Crystal  Symmetry  System  Theory  Remark  Result
clean (0001) surface of ruthenium in comparison with amorphous SiO2 bearing 4.1 OH per square nanometer  -  initial uptake of HfI4 after the inhibitor butanal (100 Pa; a layer with a one-molecule gap in each cell wherever it stays), precursor at 10 Pa  transition-state theory on optB88-vdW//r2SCAN+rVV10 (no better than guessing on published processes)  r2SCAN+rVV10 missed its lab check on sticking probabilities; first steps on ideal surfaces, not a film's selectivity; one patch of a glass that a learned potential made; the reference surface relaxed to a lower form; the slab has a lower form; this approach missed its lab check on selectivity; uptake on Ru(0001) may be too high  log10 of the Ru(0001)/SiO2 uptake rate ratio at 150 °C 0.0; log10 of the Ru(0001)/SiO2 uptake rate ratio at 250 °C 0.0; log10 of the Ru(0001)/SiO2 uptake rate ratio at 350 °C 0.0
W  #229  platinum replacing tungsten at the pure edge (1/2)⟨111⟩ dislocation, Burgers vector 1/2⟨111⟩, line along ⟨112⟩, glide plane (110), one defect per 7.7 Å of line  GGA-PBEsol  -  nearest-neighbor distance of Pt in the bulk 2.77 Å; Löwdin charge of Pt in the bulk 0.40 e
Pt adatom defect on a suspended 1T-SnS2 monolayer  -  -  HSE  not checked against measurements  binding energy of the free neutral atom to the sheet (positive if bound) 4.17 eV
the reaction MoBr4(g) + 2 CH3OH(g) → Mo(s) + 2 HCHO(g) + 4 HBr(g)  -  -  CCSD(T) with measured sublimation enthalpies  -  reaction enthalpy at 298 K 1.76 eV
gas-phase dissociation NiCp(OH) → Ni(OH) + Cp  -  -  B2GP-PLYP-D3(BJ)//ωB97X-D3(BJ)  not checked against measurements; spin-contaminated; an electronic state is unsure  bond dissociation energy at 0 K 3.83 eV
the aqueous oxidation of the Si-B bond of SiH2(OH)-BH3⁻ (a cluster model of boron-doped silicon) by HO2⁻  -  3 further explicit waters, etchant at 1 mol/L, one-step oxidation  PBE0-D3(BJ)/SMD//B3LYP-D4  this method missed its lab check; continuum solvation is poor at so high a charge  ΔG‡(25 °C, largest rise from reactants or any earlier minimum) 80.4 kJ mol⁻¹; log₁₀(k_TST/s⁻¹) per bond (25 °C, [etchant] = 1 M) -1.3
H2S adsorbed on fluorinated anatase TiO2(001), with 4.7 terminal F per nm²  -  coverage 0.78 per nm², intact  HSE06-D3//r2SCAN+rVV10  not checked against measurements; the real surface's reconstruction is left out  adsorption energy (negative if bound) -0.55 eV
Cu segregated to the coincidence interface between Ru(0001) and Ta-terminated TaN(0001) in the WC structure  -  one solute atom per 1.01 nm², matched at 16:13 surface cells, rotated by 13.9°, TaN strained by 2.2% and 2.2%  RPBE  the same calculation in r2SCAN missed its lab check; an idealized interface, with no sites tried inside the TaN; the conductor would break within itself first  Rice-Wang change in cleavage work per impurity atom (negative when embrittling), impurity left on the Ru side of the cleaved interface -0.20 eV